DFT results

[r2SCAN+rVV10] Cd2Ag2RbCl7 (space group I4/mmm): field gradient Vzz (Rb) = -0.82 ×10²¹ V/m², field gradient's asymmetry (Rb) = 0.00, quadrupole coupling size (Rb) = 2.65 MHz, highest NQR line (Rb) = 1.32 MHz, field gradient Vzz (Ag) = 0.69 ×10²¹ V/m², field gradient's asymmetry (Ag) = 0.00